Calculated properties

Compound, Symmetry, System, Theory, Density of states N(E) averaged over approximately EF ± 0.2 eV [states/eV per atom]
W5Ir4Ni, P4/mmm, -, hybrid DFT (HSE06), 0.384
IrPdGe2, Pmn21, "(100) surface, 3.6 Å film", hybrid DFT (HSE06), 0.466
ordered AlAs0.5Sb0.5(010), R-3m, 7.6 Å film, DFT (r2SCAN), 0.397
HfPt2Au, -, "film, in (110) orientation,, about 12 Å thick", DFT (r2SCAN), 0.318
Hf2In4Ga(100), P4/mbm, 15.0 Å film, OFR2, 0.683
kotulskite (PdTe), P63/mmc, "(10-10) slab, 7.2 Å film", hybrid DFT (HSE06), 0.304
PtAg(10-11), R-3m, 9.6 Å film, DFT (r2SCAN), 0.695
TiAuAl(110), I4mm, 8.3 Å film, AM05, 0.939